DFT results

Calculations on a Σ19(116) grain boundary in Mo with C in hole 1 with DFT-r2SCAN yield an average segregation energy per defect of -2.41 eV, a grain boundary energy of 0.885 J/m2, an excess volume ΔV/A of 0.354 Å and a RA product of 0.8727 fΩ m².